Compound & Space group & System & Theory & Remark & Result \\
\hline
Fe2 Ir5 Ni2 & C2/m & (110) slab, 10.6 Å thick layer & r2SCAN & not the ground state & mean distance to the closest neighbouring atom 2.536 angstrom; slab thickness between the outermost nuclei 9.720 angstrom; separation of the closest pair of atoms 2.426 angstrom \\
N2 O6 Pd1 & - & $\mathrm{V_{N}}^{0}$ in a sheet, supercell size: 36 atoms, reference: pure elements & SCAN & doubtful: it includes the strain energy of another functional's geometry & energy of formation 1.8 eV \\
Nb3 Rh1 & Pm$\bar{3}$n & $\mathrm{As_{Rh}}$, 1/8 substitution & OFR2 & - & DOS near E$_F$ (about ±0.4 eV) 0.862 states/eV per atom \\
In1 Se4 Sn3 & P4/mmm & $\mathrm{V_{Se}}^{0}$ (next to 6 Sn), 32-site supercell & HSE06 & - & DOS near E$_F$ (about ±0.4 eV) 0.203 states/eV per atom \\
Ti3W5 & C2/m & neutral W-on-Ti antisite (next to 8 Ti and 6 W), 24-atom cell & r2SCAN & - & DOS near E$_F$ (about ±0.4 eV) 0.866 states/eV per atom \\
Al2 In1 P2 Sb1 & I$\bar{4}$m2 & (100) slab, 8.2 Å thick layer & sX-LDA & - & computed electronic band gap 1.1 eV \\
Bi4Si3O12 & I-43d & Ti substituting for Bi, 1 in 8 & AM05 & doubtful: it includes the strain energy of another functional's geometry & substitutional energy -2.3 eV \\
Ta2MoSi2 & P4/mbm & (100) surface, 9.8 Å film & r2SCAN+SOC & - & DOS near E$_F$ (about ±0.2 eV) 0.435 states/eV per atom \\
Al5 Pd1 Y3 & P$\bar{6}$2m & - & r2SCAN & - & formation energy per atom -0.7 eV per atom \\
Ti4MoBi & C2/m & (010) surface, 6.8 Å film & r2SCAN+SOC & doubtful: it includes the strain energy of another functional's geometry & surface energy γ 1.9 J m-2 \\
Pb1 Te4 Y2 & C2/m & (001) slab, 13.6 Å thick layer & LDA & - & ionisation energy 5.5 eV \\
Au8 Ca1 Pd4 & C2/m & $\mathrm{V_{Au}}^{0}$ (14-fold site), supercell size: 26 atoms, reference: pure elements & r2SCAN & - & energy of formation 0.8 eV \\
La3AgAl3Ge2 & P31m & neutral Ag-on-Al antisite, 27-atom cell & LDA & - & DOS near E$_F$ (about ±0.4 eV) 0.454 states/eV per atom \\
TaS2 & R-3m & - & rev-vdW-DF2 & - & DOS near E$_F$ (about ±0.4 eV) 0.462 states/eV per atom \\
Be1 K2 O2 & P2$_1$/c & $\mathrm{N_{O}}$ (next to 1 Be), 1/16 substitution & PBEsol & - & net magnetic moment of the simulation cell (spin only) 1 μ_B; largest atomic spin magnetic moment 0.528 μ_B \\
wurtzite InN & P6$_3$mc & $\mathrm{Se_{In}}$, 1/24 substitution & LDA & - & substitutional energy 3.8 eV \\
Cu2 Se3 Si1 & Cmc2$_1$ & (100) slab, 11.5 Å thick layer & r2SCAN+D4 & - & ionisation energy 5.0 eV \\
YZr4N4 & I4/m & P substituting for N, 1 in 16 & HSE06 & - & substitutional energy 2.2 eV \\
Cu1 Ga1 La1 Ni1 & R3m & - & LDA & - & DOS near E$_F$ (about ±0.2 eV) 0.715 states/eV per atom; mean carrier speed at the Fermi energy 3.837 10⁵ m/s \\
wolframite-type ScNbO4 & P2/c & V substituting for Nb, 12.5% V & HSE06 & - & a-axis length 4.795 angstrom; lattice constant b 5.666 angstrom; c 5.056 angstrom; avg. dopant–NN distance (6 neighbors) 1.915 angstrom; per-atom volume change ΔV/V$_0$ -0.985 % \\
Ag1 F2 Na1 & R$\bar{3}$m & - & PBEsol & - & computed largest energy gap near the Fermi level 2.051 eV; computed E$_{LUMO}$ − E$_{HOMO}$ 2.051 eV \\
In2S3 & R-3c & (11-20) surface, 6.6 Å film & PBEsol+D3(BJ) & - & conduction band minimum below the vacuum level 5.2 eV \\
Se3 Ti2 & R$\bar{3}$c & (10$\bar{1}$1) slab, 7.8 Å thick layer & HSE06 & - & computed electronic band gap 0.6 eV \\
Ag3 P1 Se4 & Pmn2$_1$ & $\mathrm{Pd_{P}}$, 1/4 substitution & HSE06 & doubtful & computed largest energy gap near the Fermi level 0.439 eV \\
Se2 Sn1 Te4 W2 & - & freestanding sheet & PBEsol & doubtful & work function Φ 4.9 eV \\
Bi2Se2Te & R3m & - & HSE06+D3 & - & average electron effective mass 0.15 mₑ \\
B1 Mo1 & C2/c & $\mathrm{Ru_{Mo}}$, 1/14 substitution & optB86b-vdW & - & DOS near E$_F$ (about ±0.4 eV) 0.455 states/eV per atom \\
Hg1 K1 Te1 Tl1 & F$\bar{4}$3m & - & GW (G₀W₀@r2SCAN) & - & computed electronic band gap 1.8 eV \\
C1 Ge5 Si3 Sn3 & Cm & $\mathrm{Sn_{Si}}^{0}$ (site 1 of 3), 36-site supercell & r2SCAN & doubtful: the result may have an error that comes from the set-up or the analysis & mean outward relaxation of the nearest neighbours around the defect 0.214 angstrom \\
RhCuAl2 & Fm-3m & neutral Al vacancy, 32-atom cell, from the pure elements & SevenNet-0 (machine-learned potential) & - & energy of formation 0.9 eV \\
Ag1 Rh2 Sc3 & P4/mmm & $\mathrm{V_{Sc}}^{0}$ (13-fold site), supercell size: 24 atoms, reference: pure elements & vdW-DF3-opt2 & doubtful: it includes the strain energy of another functional's geometry & energy of formation 2.6 eV \\
VSnS4 & P21/c & - & PET-OMat-S (machine-learned potential) & - & formation energy per atom -0.4 eV per atom \\